According to rev-vdW-DF2//r2SCAN+rVV10, the reaction [C4H9S]* + LaCp3 → C5H5* + [C4H9S]La(C5H5)2* (LaCp3 = tris(cyclopentadienyl)lanthanum) at a full inhibitor layer of butanethiol (bound by BuSH + OH* → C4H9S* + H2O; 3.3 per nm²) on amorphous HfO2 with 6.7 OH per nm² (1.19 nm² cell) (remark: not checked against measurements; in the adsorbed product the ligand only bridges to the surface; one patch of a glass that a learned potential made) has an energy of the adsorbed products relative to the separated reactants of -0.33 eV.

According to optB88-vdW//r2SCAN+rVV10, SiH3(NSi2H6) adsorbed on a full inhibitor layer of butanethiol (bound by BuSH → C4H9S* + ½ H2; 6.1 per nm²), less one molecule per cell, on clean W(110) (1.48 nm² cell) (remark: not checked against measurements; the reference layer relaxed to a lower form) has an E_ads of the molecule (negative = bound) of -0.58 eV.

At the transition-state theory on rev-vdW-DF2//r2SCAN+rVV10 level, the reaction [C3H3N2]* + Ru(EtCp)2 → EtCp* + [C3H3N2]Ru(EtCp)* (Ru(EtCp)2 = bis(ethylcyclopentadienyl)ruthenium) at a full inhibitor layer of imidazole (bound by imidazole → C3H3N2* + ½ H2; 3.9 per nm²), less one molecule per cell, on clean TiN(100) surface (1.78 nm² cell, gas at 10 Pa) (remark: not checked against measurements; a lower path may exist; from a constrained structure, not a true saddle; the constraint may raise the top; with estimated vibrations) shows an Arrhenius Ea of the reaction from the adsorbed state at 250 °C of 1.70 eV, a common logarithm of the forward reaction rate coefficient (per second, from the adsorbed state) at 250 °C of -3.2, a log10 of the reverse rate constant in s⁻¹ at 250 °C of 9.1 and a log₁₀ of the forward reaction rate per surface site (s⁻¹) at 250 °C, back reaction ignored of -4.8.

According to transition-state theory on r2SCAN+rVV10, the reaction Ru(tmm)(CO)3 → Ru(tmm)(CO)2* + CO* (Ru(tmm)(CO)3 = tricarbonyl(trimethylenemethane)ruthenium) at a full inhibitor layer of butylamine (bound by BuNH2 → C4H10N* + ½ H2; 6.1 per nm²) on clean Cu(111) (1.48 nm² cell, gas at 10 Pa) (remark: not checked against measurements; a surface atom is drawn up, over an unknown barrier; from a constrained structure, not a true saddle; with estimated vibrations) has a log10 A (s⁻¹), reaction from the adsorbed state, 250 °C of 12.6 and a common logarithm of the forward reaction rate coefficient (per second, from the adsorbed state) at 250 °C of -33.8.